Simulation summary

r²SCAN ΔSCF run on amorphous HfO₂ layer between (001)-oriented TaN electrodes with an additional 4.8 oxygen atoms per square nanometre, Ta atom (bonded to 3 O at 1.99 to 2.12 Å and 5 N at 2.19 to 2.52 Å; bonded to the added O; 0.5 Å outside the electrode's outer plane) at interstitial O (2.2 Å into the amorphous HfO2 from the electrode's outer plane) in a stack (remark: atoms' shifts narrowly missed their lab check; one small model of the interface; the stack has a lower, rebuilt form) finished: core-level Ta 4f binding-energy shift (relative to the same atom without the defect) = 0.12 eV